ZnAlRu3Ta in I4/mmm, No. 139
functional: HSE06
transverse speed of sound in a polycrystal: 3.216 km/s
elastic Debye temperature: 441.4 K

CaSrBaAs2 in Cmc21, No. 36
functional: PBEsol
transverse speed of sound in a polycrystal: 2.043 km/s
elastic Debye temperature: 212.0 K